DFT results

## hexagonal Ir₃Mn [No. 194]
DFT-PBEsol results
remark: not the ground state
transverse speed of sound in a polycrystal: 2.895 km/s
elastic Debye temperature: 404.9 K